DFT results

[PBEsol] hydroxylated monoclinic HfO2(-111) with terminal and bridging OH densities of 2.3 and 2.3 nm⁻² respectively, band of the O-H stretch of weakly hydrogen-bonded OH bonded to Hf (2 modes per cell) at the reacting site after the step Mo(CO)6 → Mo(CO)5* + CO, 1.3 nm² cell (remark: such values missed their lab check in r2SCAN+rVV10; the product may have lower forms): harmonic band position averaged over modes with intensities as weights = 3689 1/cm
[PBEsol] α-cristobalite SiO2(101) with 4.9 single silanols per nm², band of the torsion of OH bonded to Si (one mode per cell) at the reacting site after the step O-HfCl3* + iPrOH → O-HfCl2(OiPr)* + HCl (earlier: HfCl4 binds at O-H and loses Cl as HCl), 1.6 nm² cell (remark: such values missed their lab check in r2SCAN+rVV10; another conformer than in r2SCAN+rVV10; the product may have lower forms): harmonic vibrational wavenumber ν̃ = 555 1/cm
[rev-vdW-DF2] hydroxylated α-Al2O3(0001) slab bearing 15.3 bridging OH per square nanometer of surface, band of the antisymmetric Al-C stretch of CH3 bonded to Al (one mode per cell) at the reacting site after the step O-SiMe3* + AlMe3 → O-AlMe2* + SiMe4 (earlier: SiMe3(NMe2) binds at O-H and loses NMe2 as HNMe2), 1.4 nm² cell (remark: such values missed their lab check in r2SCAN+rVV10; the product may have lower forms; less sure, as it couples to atoms that were held): harmonic vibrational wavenumber ν̃ = 579 1/cm
[rev-vdW-DF2] Ru(0001) with no preadsorbed species, band of the symmetric Si-Cl stretch of Cl bonded to Ru and Si (mixed with the Ru-Si stretch of Si bonded to three Cl and Ru; one mode per cell) at the reacting site after the step SiCl4 → SiCl3* + Cl*, 1.0 nm² cell (remark: such values missed their lab check in r2SCAN+rVV10; the product may have lower forms): harmonic vibrational wavenumber ν̃ = 390 1/cm
[r2SCAN] cubic yttrium(III) oxide, defect pair of interstitial hydrogen and a zirconium dopant on an yttrium site, charge 0, C1 symmetry, local vibrational mode: the 2nd highest of 3: ω_harm = 1110 1/cm, harmonic wavenumber with deuterium substituted for the hydrogen atom of the defect = 798 1/cm
[rev-vdW-DF2] amorphous InGaZnO4 with a surface OH density of 6.9 nm⁻², band of the bend of OH bonded to Ga and In (mixed with the Ga-O stretch of OH bonded to Ga and In; the lower in wavenumber of 2 such; one mode per cell) at the reacting site after the step O-MoO2Cl* + H2O → O-MoO2(OH)* + HCl (earlier: MoO2Cl2 binds at O-H and loses Cl as HCl), 1.2 nm² cell (remark: such values missed their lab check in r2SCAN+rVV10; one small patch, and a learned potential made the glass; the product may have lower forms): harmonic vibrational wavenumber ν̃ = 590 1/cm
[r2SCAN] MgO (magnesia), defect pair of a missing oxygen atom and a boron dopant on a magnesium site, charge +1, Cs symmetry, local vibrational mode: the 2nd highest of 2 (remark: its lab check passed, but had no case like this): ω_harm = 941 1/cm, harmonic LVM frequency for ¹⁰B instead of ¹¹B at the defect B site = 967 1/cm
[r2SCAN] fluorite calcium fluoride, interstitial hydrogen, charge +1, D2h symmetry, local vibrational mode: the 2nd highest of 3, a bend or wag of H across its bonds to F and F: ω_harm = 1634 1/cm, harmonic wavenumber with deuterium substituted for the hydrogen atom of the defect = 1162 1/cm
[r2SCAN] 2H-molybdenum(IV) sulfide, defect pair of a chlorine dopant on a sulfur site and a carbon dopant on a sulfur site, 2H polytype, at the measured lattice, charge 0, C3v symmetry, local vibrational mode: the 2nd highest of 2: ω_harm = 594 1/cm, vibrational frequency in the harmonic approximation with the defect's C labelled as ¹³C rather than ¹²C = 573 1/cm
[PBEsol] hydroxylated hexagonal La2O3(0001), with 10.0 OH per nm², band of the O-H stretch of weakly hydrogen-bonded OH bonded to two La (one mode per cell) at the reacting site before the step O-H* + MoO2Cl2 → O-MoO2Cl* + HCl, 1.2 nm² cell (remark: such values missed their lab check in r2SCAN+rVV10; one of several forms of this termination): harmonic vibrational wavenumber ν̃ = 3680 1/cm
[HSE06 at r2SCAN's lattice] ZnO (zinc(II) oxide), lithium dopant on a zinc site, charge -1, C3v symmetry, local vibrational mode: the highest of 2, 2-fold degenerate, in a phonon gap (remark: its lab check passed, but had no case like this): ω_harm = 358 1/cm
[PBEsol] Ge (germanium), defect pair of a sulfur substitutional and an arsenic substitutional, at the measured lattice, charge +1, C3v symmetry, local vibrational mode: the only one, 2-fold degenerate: ω_harm (64-site cell, 1 k-point) = 286 1/cm
[r2SCAN+rVV10] Mo(110) with no preadsorbed species, band of the Ti-Cl stretch of Cl bonded to Mo and Ti (one mode per cell) at the reacting site after the step TiCl3* → TiCl2* + Cl* (earlier: TiCl4 dissociates at its bond to Cl), 1.1 nm² cell (remark: such values missed their lab check in r2SCAN+rVV10; the product may have lower forms): harmonic vibrational wavenumber ν̃ = 364 1/cm
[r2SCAN+rVV10] AlN(10-10), with one OH on each top Al and one H on each top N, band of the Al-O stretch of OH bonded to Al (2 modes per cell) at the reacting site after the step O-H* + MoO2Cl2 → O-MoO2Cl* + HCl, 0.9 nm² cell (remark: the product may have lower forms): harmonic band position averaged over modes with intensities as weights = 779 1/cm, vibrational wavenumber in the harmonic approximation with hydrogen exchanged for deuterium = 791 1/cm
[rev-vdW-DF2] H/Si(100)-(2×1) at 1 ML coverage (one H on each dimerized Si), band of the rock of CH3 bonded to C (mixed with the symmetric Mo-N stretch of N bonded to C and Mo; the highest in wavenumber of 5 such; one mode per cell) at the reacting site after the step Si-H* + Mo(NtBu)2(NMe2)2 → Si-Mo(NtBu)2(NMe2)* + HNMe2, 1.2 nm² cell (remark: the product may have lower forms): harmonic vibrational wavenumber ν̃ = 1128 1/cm
[r2SCAN] monoclinic gallia, defect pair of a titanium dopant on a gallium site and a nitrogen dopant on an oxygen site, charge 0, at a 3-fold site of O and a 6-fold site of Ga, Cs symmetry, local vibrational mode: the only one, mainly a stretch of Ti-N (remark: its lab check passed, but had no case like this): ω_harm = 919 1/cm, ν̃_harm (¹⁴N → ¹⁵N at the defect's N) = 894 1/cm, harmonic frequency with ⁴⁶Ti substituted for ⁴⁸Ti on one Ti atom 1.79 Å from the defect's N = 921 1/cm